Simulation summary

Calculations on C3Cl2Nb4 (P-3m1, No. 164) (spin-orbit: if heavy) with anisotropic Eliashberg theory in r2SCAN yield an anisotropic Eliashberg Tc with the r2SCAN functional (incl. SOC correction, if any) of 7.6 K.
With r2SCAN, we obtain for a (210)-oriented rutile lead(IV) oxide surface a γ_surf of 1.01 J/m².
In experiments on NNaO (phase not stated), the density is 2.466 g/cm³ (303 K). With r2SCAN+rVV10, we obtain for NNaO (C2/m, No. 12) a mass density of 2.59 g/cm³, an energy above the convex hull of competing phases of 81 meV atom⁻¹ and an atomisation energy per atom of 3.77 eV per atom.
Calculations on Mg7Zn3F20 (Pmn21) with r2SCAN yield a theoretical bandgap energy of 4.61 eV.
Calculations on the (103) surface of Na4MgN (P4/nmm) with r2SCAN yield a WF of 2.70 eV.
With r2SCAN+rVV10, we obtain for HfMg2N2 (R-3m, No. 166) a net magnetization of 0.00 Bohr magnetons per atom.
With r2SCAN, we obtain for Al2Fe2SiTe2 (R-3m, No. 166) an E_f of -0.29 eV per atom.
With PBEsol, we obtain for bismuth titanate (I-43d, No. 220) a net magnetization of 0.00 Bohr magnetons per atom.
Calculations on Rb2TiAs2 (Ibam) with r2SCAN+rVV10 yield a static k value of 14.8.
Calculations on PbLaY3Ge3O13 (P-3) (temperature: 300) with Boltzmann equation in PET-MAD, on a structure that the potential relaxed and DFT didn't yield a relative weight of the Wigner coherence term in κ_lat at room temperature (BTE with an ML interatomic potential) of 49.35 %, a proportion of heat-carrying phonon scattering due to 4-phonon interactions at room temperature (Peierls-Boltzmann equation, machine-learning force field) of 6.1 %, a phonon mean free path at 50% cumulative lattice thermal conductivity at room temperature (BTE, machine-learning potential) of 3.0 nm, an aa component of the lattice thermal conductivity tensor at room temperature (phonon Boltzmann equation, ML interatomic potential) of 0.94 W m⁻¹ K⁻¹, a κ_lat along the b axis at room temperature from the phonon Boltzmann equation with a machine-learned potential of 0.94 W m⁻¹ K⁻¹ and a κL,c(300 K) from MLIP + phonon BTE of 1.52 W m⁻¹ K⁻¹.
With r2SCAN, we obtain for the (10-10) surface of Ga4SiAs4 (P31m) a γ_surf of 0.68 J/m².
With r2SCAN, we obtain for C3MoZr2 (P63/mmc, No. 194) a mass density of 7.29 g/cm³, an atomisation energy per atom of 7.37 eV per atom and an electronic density of states at the Fermi level N(EF) of 0.021 per eV per atom.
Calculations on HgMg2Te3 (P31, No. 144) (temperature: 900, bands: hse06, carriers: holes, doping: 19) with strained cells' levels (r2SCAN, without spin-orbit coupling) yield a deformation potential constant for holes of 1.5 eV.
With r2SCAN, we obtain for AgCs3 (P-6m2, No. 187) a net magnetization of 0.00 Bohr magnetons per atom.
Calculations on CaMgO6Te2 (Pnma, No. 62) with r2SCAN yield an E_f of -1.96 eV per atom.
With Boltzmann equation in PET-OMat, on a structure that the potential relaxed and DFT didn't, we obtain for iron tellurate (P42/mnm, No. 136) (temperature: 300) a relative weight of the Wigner coherence term in κ_lat at room temperature (BTE with an ML interatomic potential) of 2.26 %, a proportion of heat-carrying phonon scattering due to 4-phonon interactions at room temperature (Peierls-Boltzmann equation, machine-learning force field) of 3.8 %, a phonon mean free path at 50% cumulative lattice thermal conductivity at room temperature (BTE, machine-learning potential) of 54.1 nm, an aa component of the lattice thermal conductivity tensor at room temperature (phonon Boltzmann equation, ML interatomic potential) of 14.50 W m⁻¹ K⁻¹, a κ_lat along the b axis at room temperature from the phonon Boltzmann equation with a machine-learned potential of 14.50 W m⁻¹ K⁻¹ and a κL,c(300 K) from MLIP + phonon BTE of 20.23 W m⁻¹ K⁻¹.
With r2SCAN, we obtain for ZnBe4Se5 (R3m) a theoretical bandgap energy of 2.62 eV.
Calculations on Al10P7Si2 (I-4m2, No. 119) with r2SCAN yield a shear modulus of 43 GPa and a Young's modulus (Y) of 111 GPa.
Calculations on NaCl-type indium monotelluride with r2SCAN+rVV10 yield a net magnetization of 0.00 Bohr magnetons per atom.
As measured, V2O5 (Pmmn) has a thermal conductivity of 4.4 W/(m K) (298 K). With r2SCAN+U, we obtain for γ′-vanadium(V) oxide (temperature: 300) a c-axis lattice thermal conductivity at room temperature from the Boltzmann transport equation with r2SCAN+U of 1.66 W m⁻¹ K⁻¹.
Calculations on CrO6TeY (P-31c, No. 163) with r2SCAN+U yield a shear modulus of 80 GPa and a Young's modulus (Y) of 205 GPa.
Calculations on GeH2K2 (P-1, No. 2) with r2SCAN yield a minimum plasma frequency over polarization directions of 1.48 eV, a ratio of the two largest principal plasma energies (smaller/larger) of 0.74, a solar-weighted absorptance of a planar surface of 68 %, a daylight transmittance at a film thickness of 200 nm of 15 %, a plasmonic figure of merit −ε′/ε″ at 555 nm of 0.00 and a reflectivity at 555 nm of 7 %.
With r2SCAN, we obtain for melilite-type Be2O7SiY2 a shear modulus of 97 GPa and a Young's modulus (Y) of 245 GPa.
Calculations on InLiNbRh (F-43m, No. 216) with r2SCAN+rVV10 yield a net magnetization of 0.00 Bohr magnetons per atom.
Calculations on WSeS (P-3m1) (temperature: 300) with r2SCAN+D4 yield a κL along c at room temperature (r2SCAN-BTE) of 0.85 W m⁻¹ K⁻¹.
With r2SCAN, we obtain for Al2AsNZr5 (C2/c, No. 15) (spin-orbit: if heavy) an electrical resistivity due to phonon scattering at room temperature in the direction of highest conductivity (r²SCAN plus any spin-orbit coupling correction) of 82.76 μΩ-cm, a resistivity anisotropy ρ_max/ρ_min (r2SCAN, with any spin-orbit correction) of 1.79, a ρph(77 K) from Ziman's formula (r2SCAN, with any SOC correction) of 18.36 μΩ-cm, a r2SCAN phonon-limited temperature coefficient of resistivity α at room temperature with any correction for spin-orbit coupling of 0.367 % per K, an electron transport relaxation time τtr at room temperature (Drude model, r2SCAN, incl. any SOC correction) of 7.6 fs and a Drude plasma frequency from r2SCAN, SOC-corrected where applicable of 2.38 eV.
With Boltzmann equation in PET-MAD, on a structure that the potential relaxed and DFT didn't, we obtain for RbSr10SnSb9 (Iba2) (temperature: 300) a relative weight of the Wigner coherence term in κ_lat at room temperature (BTE with an ML interatomic potential) of 57.42 %, a proportion of heat-carrying phonon scattering due to 4-phonon interactions at room temperature (Peierls-Boltzmann equation, machine-learning force field) of 11.8 %, a phonon mean free path at 50% cumulative lattice thermal conductivity at room temperature (BTE, machine-learning potential) of 12.0 nm, an aa component of the lattice thermal conductivity tensor at room temperature (phonon Boltzmann equation, ML interatomic potential) of 0.37 W m⁻¹ K⁻¹, a κ_lat along the b axis at room temperature from the phonon Boltzmann equation with a machine-learned potential of 0.34 W m⁻¹ K⁻¹ and a κL,c(300 K) from MLIP + phonon BTE of 0.38 W m⁻¹ K⁻¹.
When TiO2 (Pbcn) is measured, the density is 4.37 g/cm³ (srilankite). When TiO2 (anatase, I41/amd) is measured, the smallest direct gap is 3.5 eV. Calculations on titania-II (Pbcn, No. 60) with HSE06 yield a theoretical smallest direct gap of 4.30 eV and a mass density of 4.37 g/cm³.
Calculations on a (101)-oriented LaO4Sr3 surface (I4/mmm, No. 139) with r2SCAN yield a WF of 2.82 eV.
Calculations on Fe4MnSb4Ta3 (P-43m, No. 215) with r2SCAN yield a bulk elastic modulus of 153 GPa.
Calculations on S2SeSn3 (Pnma, No. 62) (temperature: 300) with r2SCAN+rVV10 yield a κL along c at room temperature (r2SCAN-BTE) of 1.12 W m⁻¹ K⁻¹.
With r2SCAN, we obtain for a (111)-oriented Al2Ni surface (Fm-3m, No. 225) (non-spin-polarized) a WF of 4.17 eV.